{"formula": "Pd5Au2Sn", "sg": "I4/mmm, no. 139", "xc": "r²SCAN", "crystallographic density D_x [g/cm³]": 13.48, "decomposition energy ΔE_d (compound minus competing phases) [meV/atom]": -17, "cohesive energy per atom [eV per atom]": 4.15, "N(E_F) [per eV per atom]": 0.17}
{"formula": "Ni2GaGe3", "sg": "C2221, no. 20", "xc": "r²SCAN", "crystallographic density D_x [g/cm³]": 7.73, "decomposition energy ΔE_d (compound minus competing phases) [meV/atom]": 52, "cohesive energy per atom [eV per atom]": 4.15, "N(E_F) [per eV per atom]": 0.23}
{"formula": "Y3Ni2Zn9", "sg": "Immm, no. 71", "xc": "r²SCAN", "enthalpy of formation [eV per atom]": -0.37}
{"formula": "Ce2Ru2Sn", "sg": "Cmmm, no. 65", "xc": "r²SCAN", "cell volume per atom [Å³/atom]": 22.0}
{"formula": "K2NaMnF6", "sg": "I4/mmm, no. 139", "xc": "r2SCAN+U", "crystallographic density D_x [g/cm³]": 3.15, "decomposition energy ΔE_d (compound minus competing phases) [meV/atom]": -30}
{"formula": "Ag2CuVTe4", "sg": "P-42m", "xc": "an optimally tuned hybrid (PBE-based, with a spin-orbit correction)", "calculated optimally tuned hybrid-functional separation between the lowest direct gap and the fundamental gap [eV]": 0.31}
{"formula": "BaNiN", "sg": "Pnma, no. 62", "xc": "r²SCAN", "shear modulus μ [GPa]": 27, "Young's modulus of elasticity [GPa]": 70}
{"formula": "Fe2Co13", "sg": "I4/mmm, no. 139", "xc": "r²SCAN", "max. atomic moment [μ_B]": 3.03, "magnetization [T]": 2.15, "modulus of the electron spin polarization P(E_F) [%]": 65, "min(E_non-FM) − E_FM [meV per magnetic atom]": 40}